## bare Al(111) following bromine adsorption, 4.8 × 10¹⁴ cm⁻² Br added, removal of one surface atom as AlBr2(g), 0.83 nm² slab cell
rev-vdW-DF2//r2SCAN+rVV10 results
remark: not checked against measurements; a rebuilt layer, which a real surface needn't reach; an upper bound
ΔE_removal at the most favorable site found, with any ligands drawn from the surface: 2.40 eV

## Sn-doped polar orthorhombic ZrO2 (Pca2₁) with Sn on 25% of cation sites, cell relaxed to zero stress, single Zr24Sn8O64 SQS, all units switched together through Pbcm, oxygen penetrating the cation planes
HSE06 on r2SCAN+rVV10 geometries results
remark: not checked against measurements
ΔEsw (switching barrier): 184.1 meV per formula unit

## amorphous In-Ga-Zn oxide (In:Ga:Zn = 3:1:2), Zn atom (bonded to 4 O and 1 H; to 4 O without the defect; 2.13 Å from the defect) at interstitial H (charge -1; as H on metal; nearest metals Ga at 1.6 Å, Zn at 2.1 Å, In at 3.1 Å, Zn at 3.2 Å and In at 3.3 Å)
r2SCAN results
remark: not checked against measurements; a learned potential made the glass; usually not the lowest form at this charge; includes a lasting rearrangement of the glass; without the cell's charged background, about 0.2 eV higher per unit of positive charge; with the core hole its sign may differ
initial-state contribution to the Zn 1s binding energy shift from the average over Zn atoms in the defect-free film: 0.09 eV
initial-state Zn 1s core-level binding energy shift relative to the same atom in the defect-free structure: -0.03 eV

## the reactant complex of the gas-phase silylation CuCl + SiH4 → Cu(SiH3) + HCl, singlet
PBE0-D3(BJ)//ωB97X-D3(BJ) results
remark: not checked against measurements
H − H(separated reactants) at 298 K: -95.1 kJ/mol

## wurtzite AlN in P63mc, Ca on Al's site
HSE06 results
remark: a lower state may be missing; not checked against measurements
zero-phonon line energy E_ZPL for capture of an electron by the defect with charge 0: 4.59 eV
Franck-Condon shift dFC for capture of an electron by a center of charge 0: 0.75 eV
average phonon energy ⟨ħω⟩ for electron trapping at a defect of charge 0: 75 meV
Huang–Rhys factor (lower bound) for electron capture in the 0 charge state: 9.9
classical barrier for nonradiative electron capture in the 0 charge state: 4.93 eV
Eem (radiative e⁻ capture, initial charge 0): 3.84 eV

## H adsorbed on the Co/Si-terminated CoSi(100) surface with 13.7 preadsorbed Si atoms per nm², slab cell with a surface area of 1.17 nm²
rev-vdW-DF2 results
shortest H–Si bond length between adsorbate and surface: 1.50 angstrom

## zincblende Si0.5Ge0.5 in #216, Si monovacancy (V_Si), ordered compound, not a random alloy, M_tot(q = 0) = 2 μB, M_tot(q = -1) = 3 μB, q = 0 in a local, not global, energy minimum
DD-r2SCAN results
remark: the spin is unsure
E(−1/0) - E_VBM: 0.33 eV
E_CBM - E(−1/0): 0.77 eV

## cubic AlPd in #198, (111) surface orientation, [10-1] transport direction, no grain boundaries, purely diffuse surface scattering
r2SCAN + a Boltzmann size-effect model results
remark: not checked against measurements; its bulk resistivity comes from a calculation that missed its lab check; leaves out conduction by topological surface states
electrical resistivity at T = 295 K for a square cross-section interconnect line with 5 nm width: 52.1 uOhm cm
electrical resistivity at T = 295 K for a square cross-section interconnect line with 10 nm width: 32.6 uOhm cm
electrical resistivity at T = 295 K for a square cross-section interconnect line with 20 nm width: 22.6 uOhm cm